DFT results

Compound & Case & Method & Remark & Bader atomic charge q(Se) in the core-hole final state, hole charge counted [e] & Extra electrons in the adsorbate's Bader volumes with the core hole relative to the ground state (overestimate of charge transfer) \\
\hline
(101)-oriented α-cristobalite SiO2 with a single-silanol surface concentration of 4.9 × 10¹⁴ cm⁻² & Se atom (in C3H9ClSbSeSi; bonded to Si and Sb; accepting an H bond from O) of the adsorbed product of the step O-SbCl2* + Se(SiMe3)2 → O-SbCl(Se(SiMe3))* + SiMe3Cl (earlier: SbCl3 binds at O-H and loses Cl as HCl), adsorbed at a surface density of 0.61 × 10¹⁴ per cm² & r2SCAN on r2SCAN+rVV10 geometries & the product may have lower forms; less sure, as electrons probably drifted into a level that the hole pulls down & -0.54 & 0.15 \\